First-principles data

Task: estimate the r²SCAN+U result for LiCoVO4 (Imma).
Answer: formation energy -2.1 eV per atom

Q: What does hybrid DFT (HSE06) give for fluorite ThO<sub>2</sub>?
A: The formation energy is -4.0 eV per atom.
Experiment gives ThO2 (Fm-3m) a formation enthalpy of -292 kcal/mol (298 K).

Task: estimate the DFT (r2SCAN) result for Mn<sub>4</sub>As<sub>2</sub>S (Pmmn).
Answer: formation energy -0.6 eV per atom

Task: estimate the DFT (r2SCAN) result for NaGd(CO<sub>3</sub>)<sub>2</sub> (Pmc2<sub>1</sub>).
Answer: formation energy -2.3 eV per atom

Task: estimate the DFT (r2SCAN) result for Cu<sub>2</sub>O(AsO<sub>4</sub>) (C2/m).
Answer: formation energy -0.9 eV per atom

Q: What does DFT (r2SCAN) give for KSc2F7 (Cmmm)?
A: The formation energy is -4.0 eV per atom.

Q: What does DFT (r2SCAN) give for Ca2CdWO6 (#14)?
A: The formation energy is -2.6 eV per atom.

Q: What does DFT (r2SCAN) give for ZrNS (P-3m1)?
A: The formation energy is -1.5 eV per atom.

Task: estimate the DFT (PBE) result for CsAuI2 (I4/mcm).
Answer: formation energy -0.9 eV per atom

Task: estimate the DFT (r2SCAN) result for Ca<sub>2</sub>CdP<sub>2</sub> (Cmc2<sub>1</sub>).
Answer: formation energy -1.1 eV per atom

Q: What does DFT (r2SCAN) give for BaBe(BF<sub>4</sub>)F<sub>3</sub> (P2<sub>1</sub>)?
A: The formation energy is -3.6 eV per atom.

Q: What does DFT (r2SCAN) give for Ni<sub>2</sub>Ag<sub>15</sub>O<sub>3</sub> (P-3m1)?
A: The formation energy is -0.3 eV per atom.

Task: estimate the hybrid DFT (HSE06) result for AgBiS<sub>2</sub> (Fd-3m).
Answer: formation energy -0.3 eV per atom
In the lab, AgBiS2 (phase not stated) shows a formation enthalpy of -0.3073 eV/atom (298 K, EMF).

Task: estimate the DFT (r2SCAN) result for half-Heusler MnIrSb.
Answer: formation energy -0.4 eV per atom

Q: What does DFT (r2SCAN) give for Cs2HfF6 (Cmcm)?
A: The formation energy is -3.7 eV per atom.

Q: What does DFT (r2SCAN) give for Ce2Rh6B (Fm-3m) (no spin)?
A: The formation energy is -0.8 eV per atom.

Task: estimate the r²SCAN+rVV10 result for Li<sub>4</sub>CuAlSe<sub>4</sub> (P2<sub>1</sub>/m).
Answer: formation energy -1.1 eV per atom

Q: What does DFT (r2SCAN) give for ScZrC<sub>2</sub> (R-3m)?
A: The formation energy is -0.7 eV per atom.

Task: estimate the DFT (r2SCAN) result for EuPd<sub>2</sub>Sb (Fm-3m).
Answer: formation energy -0.7 eV per atom

Task: estimate the hybrid DFT (HSE06) result for Cs<sub>2</sub>SnI<sub>2</sub>Cl<sub>2</sub> (I4/mmm).
Answer: formation energy -1.5 eV per atom

Task: estimate the DFT (PBEsol) result for rutile IrO<sub>2</sub>.
Answer: formation energy -0.9 eV per atom
In experiments on it, the formation enthalpy is -240.16 kJ/mol (298 K).

Q: What does vdW-DF3-opt2 give for Rb<sub>2</sub>SnBr<sub>6</sub> (C2/m)?
A: The formation energy is -1.2 eV per atom.

Q: What does DFT (r2SCAN) give for Na<sub>2</sub>TiO<sub>3</sub> (Fddd)?
A: The formation energy is -2.6 eV per atom.
In the lab, Na2TiO3 (phase not stated) shows a formation enthalpy of -1591.2 kJ/mol (298 K).

Q: What does DFT (PBE) give for CsTe (P-62m)?
A: The formation energy is -0.9 eV per atom.